How well do first-principles methods describe Ag2PbGeS4 (Ama2)?

### Band gap
| source | value | notes |
|---|---|---|
| an optimally tuned hybrid with spin-orbit coupling | 1.98 eV | calculated |
| DFT (r2SCAN) | 1.72 eV | calculated |
| hybrid DFT (HSE06) | 2.31 eV | calculated |
| DFT (PBE) | 0.00 eV | calculated |
| mBJ | 2.04 eV | calculated |
| DD-r²SCANH with spin-orbit coupling | 1.98 eV | calculated |
| DFT (PBEsol) | 0.00 eV | calculated |
| optB88-vdW | 1.40 eV | calculated |
| DFT (LDA) | 1.21 eV | calculated |
| HSE06@PBE | 2.33 eV | calculated |
| experiment | 1.68 eV | orthorhombic |